{"compound": "Pb2HfZrO6", "space_group": "P1", "method": "LDA", "orientationally averaged refractive index in the long-wavelength limit": 2.454}
{"compound": "InGaAl2P4", "space_group": "P-42m", "method": "PBEsol", "orientationally averaged refractive index in the long-wavelength limit": 3.089}
{"compound": "CsYTe2", "space_group": "P63/mmc", "method": "PBEsol", "orientationally averaged refractive index in the long-wavelength limit": 2.628}
{"compound": "ScSi2NbO8", "space_group": "I-4m2", "method": "PBEsol", "orientationally averaged refractive index in the long-wavelength limit": 2.168, "optical anisotropy Δn (ne − no)": 0.064}
{"compound": "YLuO3", "space_group": "R32", "method": "PBEsol", "orientationally averaged refractive index in the long-wavelength limit": 2.070, "optical anisotropy Δn (ne − no)": -0.062}
{"compound": "Ba2BN2I", "space_group": "R-3m", "method": "PBEsol", "orientationally averaged refractive index in the long-wavelength limit": 2.040, "optical anisotropy Δn (ne − no)": 0.062}
{"compound": "Ca2BN2Cl", "space_group": "R-3m", "method": "PBEsol", "orientationally averaged refractive index in the long-wavelength limit": 1.901, "optical anisotropy Δn (ne − no)": 0.103}
{"compound": "Ba3Sc2O6", "space_group": "I4/mmm", "method": "PBEsol", "orientationally averaged refractive index in the long-wavelength limit": 2.094, "optical anisotropy Δn (ne − no)": 0.012}
{"compound": "TiSn2C3", "space_group": "P63mc", "method": "PBEsol", "orientationally averaged refractive index in the long-wavelength limit": 3.420}
{"compound": "BeCdSi2P4", "space_group": "I-4", "method": "PBEsol", "orientationally averaged refractive index in the long-wavelength limit": 3.275}
{"compound": "MgV2O6", "space_group": "C2/m", "system": "+1.6% biaxial strain parallel to (001), zero out-of-plane strain", "method": "r²SCAN", "orientationally averaged refractive index in the long-wavelength limit": 1.953}
{"compound": "LiNbTeO6", "space_group": "R3", "method": "PBEsol", "orientationally averaged refractive index in the long-wavelength limit": 2.286, "optical anisotropy Δn (ne − no)": 0.053}
{"compound": "CsAuS2", "space_group": "P4/mbm", "method": "PBEsol", "orientationally averaged refractive index in the long-wavelength limit": 2.494}
{"compound": "GaB5P6", "space_group": "P31m", "method": "r²SCAN", "remark": "doubtful", "orientationally averaged refractive index in the long-wavelength limit": 3.034}
{"compound": "AlNbO4", "space_group": "I41md", "method": "PBEsol", "orientationally averaged refractive index in the long-wavelength limit": 2.292, "optical anisotropy Δn (ne − no)": -0.001}